DFT results

Calculations on conduction electrons in Sn2Sb2Te5 (P-3m1) with r²SCAN+SOC (remark: The undoped crystal's own electrons and holes change the coefficient by 10 μV/K or more up to 10¹⁸ per cm³ at 300 K, up to 10¹⁹ at 600 K and up to 10²⁰ at 900 K, and the second set's often at heavier doping and lower temperature too. Those values, of which some even have their sign reversed, hang on the gap, and on giving electrons and holes the same relaxation time. r2SCAN usually makes a gap too narrow. HSE06 gives these bands a gap of 0.15 eV) yield a Seebeck coefficient at 900 K and a carrier concentration of 1e+19 cm⁻³ of 83 μV K⁻¹, a Seebeck coefficient at 900 K and a carrier concentration of 1e+20 cm⁻³ of -142 μV K⁻¹ and a Seebeck coefficient at 900 K and a carrier concentration of 1e+21 cm⁻³ of -130 μV K⁻¹. With r²SCAN+SOC, we obtain for holes in Sb2TeSe2 (R-3m) (remark: The undoped crystal's own electrons and holes change the coefficient by 10 μV/K or more up to 10¹⁹ per cm³ at 600 K and up to 10²⁰ at 900 K, and the second set's often at heavier doping and lower temperature too. Those values, of which some even have their sign reversed, hang on the gap, and on giving electrons and holes the same relaxation time. r2SCAN usually makes a gap too narrow. HSE06 gives these bands a gap of 0.50 eV) a Seebeck coefficient at 900 K and a carrier concentration of 1e+18 cm⁻³ of -9 μV K⁻¹ and a Seebeck coefficient at 900 K and a carrier concentration of 1e+19 cm⁻³ of 162 μV K⁻¹. Calculations on hole transport in rhombohedral Bi2Se3 with r²SCAN+SOC (remark: The undoped crystal's own electrons and holes change the coefficient by 10 μV/K or more up to 10¹⁸ per cm³ at 300 K, up to 10¹⁹ at 600 K and up to 10²⁰ at 900 K, and the second set's often at heavier doping and lower temperature too. Those values, of which some even have their sign reversed, hang on the gap, and on giving electrons and holes the same relaxation time. r2SCAN usually makes a gap too narrow. HSE06 gives these bands a gap of 0.09 eV) yield a Seebeck coefficient at 900 K and a carrier concentration of 1e+18 cm⁻³ of -11 μV K⁻¹ and a Seebeck coefficient at 900 K and a carrier concentration of 1e+19 cm⁻³ of 42 μV K⁻¹. With r²SCAN+SOC, we obtain for conduction electrons in Sn5TeS4 (C2/m) (remark: The undoped crystal's own electrons and holes change the coefficient by 10 μV/K or more up to 10¹⁹ per cm³ at 300 K, up to 10²⁰ at 600 K and up to 10²⁰ at 900 K, and the second set's often at heavier doping and lower temperature too. Those values, of which some even have their sign reversed, hang on the gap, and on giving electrons and holes the same relaxation time. r2SCAN can close a real gap. HSE06 gives these bands no gap) a Seebeck coefficient at 900 K and a carrier concentration of 1e+18 cm⁻³ of 3 μV K⁻¹ and a Seebeck coefficient at 900 K and a carrier concentration of 1e+19 cm⁻³ of -23 μV K⁻¹. With HSE06+SOC, we obtain for electrons in Ba5Bi2OTe (P4/mmm) a Seebeck coefficient at 900 K and a carrier concentration of 1e+18 cm⁻³ of -18 μV K⁻¹, a Seebeck coefficient at 900 K and a carrier concentration of 1e+19 cm⁻³ of -274 μV K⁻¹, a Seebeck coefficient at 900 K and a carrier concentration of 1e+20 cm⁻³ of -171 μV K⁻¹ and a Seebeck coefficient at 900 K and a carrier concentration of 1e+21 cm⁻³ of -102 μV K⁻¹. Calculations on hole transport in Sr3Ca3SnS8 (R-3m) with HSE06+SOC yield a Seebeck coefficient at 900 K and a carrier concentration of 1e+18 cm⁻³ of 758 μV K⁻¹, a Seebeck coefficient at 900 K and a carrier concentration of 1e+19 cm⁻³ of 560 μV K⁻¹, a Seebeck coefficient at 900 K and a carrier concentration of 1e+20 cm⁻³ of 364 μV K⁻¹ and a Seebeck coefficient at 900 K and a carrier concentration of 1e+21 cm⁻³ of 184 μV K⁻¹. Calculations on electrons in tetradymite (Bi2Te2S) (R-3m) with HSE06+SOC yield a Seebeck coefficient at 900 K and a carrier concentration of 1e+18 cm⁻³ of -59 μV K⁻¹. Calculations on electrons in Sr2Al6O11 (Pnnm) with HSE06+SOC yield a Seebeck coefficient at 900 K and a carrier concentration of 1e+18 cm⁻³ of -528 μV K⁻¹, a Seebeck coefficient at 900 K and a carrier concentration of 1e+19 cm⁻³ of -331 μV K⁻¹ and a Seebeck coefficient at 900 K and a carrier concentration of 1e+20 cm⁻³ of -148 μV K⁻¹. Calculations on conduction electrons in Bi2Sb2Te3Se3 (R3m) with HSE06+SOC yield a Seebeck coefficient at 900 K and a carrier concentration of 1e+18 cm⁻³ of 25 μV K⁻¹ and a Seebeck coefficient at 900 K and a carrier concentration of 1e+19 cm⁻³ of -12 μV K⁻¹. Calculations on conduction electrons in Y2WO6 (P2_12_12_1) with HSE06 yield a Seebeck coefficient at 900 K and a carrier concentration of 1e+18 cm⁻³ of -761 μV K⁻¹, a Seebeck coefficient at 900 K and a carrier concentration of 1e+19 cm⁻³ of -563 μV K⁻¹, a Seebeck coefficient at 900 K and a carrier concentration of 1e+20 cm⁻³ of -365 μV K⁻¹ and a Seebeck coefficient at 900 K and a carrier concentration of 1e+21 cm⁻³ of -173 μV K⁻¹. Calculations on holes in CuAlHfS4 (Imma) with HSE06+SOC yield a Seebeck coefficient at 900 K and a carrier concentration of 1e+18 cm⁻³ of 687 μV K⁻¹, a Seebeck coefficient at 900 K and a carrier concentration of 1e+19 cm⁻³ of 511 μV K⁻¹, a Seebeck coefficient at 900 K and a carrier concentration of 1e+20 cm⁻³ of 315 μV K⁻¹ and a Seebeck coefficient at 900 K and a carrier concentration of 1e+21 cm⁻³ of 135 μV K⁻¹. Calculations on conduction electrons in BaZnGe (P6_3/mmc) with r²SCAN+SOC (remark: The undoped crystal's own electrons and holes change the coefficient by 10 μV/K or more up to 10²¹ per cm³ at 300 K, up to 10²¹ at 600 K and up to 10²¹ at 900 K, and the second set's often at heavier doping and lower temperature too. Those values hang on the overlap, and on giving electrons and holes the same relaxation time. r2SCAN can close a real gap. HSE06 gives these bands no gap) yield a Seebeck coefficient at 900 K and a carrier concentration of 1e+19 cm⁻³ of -1 μV K⁻¹.